First-principles data

Cs1 H4 K1 Pd1 (I-4m2, No. 119), cesium-site barium (Ba_Cs), substitution level 1/4 by MS1 -> theoretical largest energy gap near the Fermi level 2.664 eV, theoretical highest occupied to lowest unoccupied eigenvalue gap 0.000 eV
Sr2CoNbO6 (Fm-3m), neutral Sr vacancy, 40-atom cell by DFT (PBEsol) -> theoretical largest energy gap near the Fermi level 0.396 eV, theoretical highest occupied to lowest unoccupied eigenvalue gap 0.000 eV
Ba3Ti2PbO9 (Amm2), neutral Ba vacancy (site 1 of 2), 30-atom cell by DFT (PBEsol) (remark: doubtful: the moment doesn't fit the electron count, so bands are partly filled on this k-mesh) -> theoretical largest energy gap near the Fermi level 0.735 eV, theoretical highest occupied to lowest unoccupied eigenvalue gap 0.000 eV
Hg1 Te3 Zn2 (Cc, No. 9) by HSE06 hybrid DFT -> theoretical largest energy gap near the Fermi level 1.353 eV, theoretical highest occupied to lowest unoccupied eigenvalue gap 1.353 eV
Ca1 F6 Mn1 (R-3, No. 148), calcium-site tin (Sn_Ca), substitution level 1/4 by DFT-LDA -> theoretical largest energy gap near the Fermi level 1.016 eV, theoretical highest occupied to lowest unoccupied eigenvalue gap 0.000 eV
cadmium diarsenide (CdAs2) (Pna21, No. 33), neutral arsenic vacancy (V_As) (site 2 of 2), cell size N_atoms = 24 by HSE06 hybrid DFT -> theoretical largest energy gap near the Fermi level 0.309 eV, theoretical highest occupied to lowest unoccupied eigenvalue gap 0.000 eV [expt.: undoped CdAs2 (I4122): band gap 1.0 eV (298 K)]
Al2 In2 N5 Sc1 (Imm2, No. 44), aluminum-site cadmium (Cd_Al), substitution level 1/10 by r2SCAN meta-GGA -> theoretical largest energy gap near the Fermi level 1.498 eV, theoretical highest occupied to lowest unoccupied eigenvalue gap 0.365 eV
rhombohedral KNbO3 (R3m), Ta substituting for K, 1 in 7 by MS-PBEl -> theoretical largest energy gap near the Fermi level 2.040 eV, theoretical highest occupied to lowest unoccupied eigenvalue gap 0.000 eV
magnesium ditelluride (MgTe2) (Pnnm, No. 58), tellurium-site selenium (Se_Te), substitution level 1/32 by r2SCAN meta-GGA -> theoretical largest energy gap near the Fermi level 1.012 eV, theoretical highest occupied to lowest unoccupied eigenvalue gap 1.012 eV
alpha-calcium fluoride by DFT (PBEsol) -> theoretical largest energy gap near the Fermi level 7.239 eV, theoretical highest occupied to lowest unoccupied eigenvalue gap 7.239 eV [expt.: band gap 12.0 eV (fluorite)]
CdSn3Zn2O6 (Pm) by vdW-DF-cx -> theoretical largest energy gap near the Fermi level 0.238 eV, theoretical highest occupied to lowest unoccupied eigenvalue gap 0.238 eV
monoclinic aluminum niobate (C2/m, No. 12), niobium-site rhenium (Re_Nb), substitution level 1/6 by HSE06 hybrid DFT -> theoretical largest energy gap near the Fermi level 2.392 eV, theoretical highest occupied to lowest unoccupied eigenvalue gap 2.392 eV, total spin moment ms of the cell 2 Bohr magnetons